crystal  space group  theory  remark  E_mix (ref. Cs4Au3Ag and Cs4Cu3Ag, both Pmm2) [meV per atom]
Cs4Cu2AuAg  #25  AM05  doubtful: it relaxed to a cell whose proportions differ from the given one's by over 8%  -9.502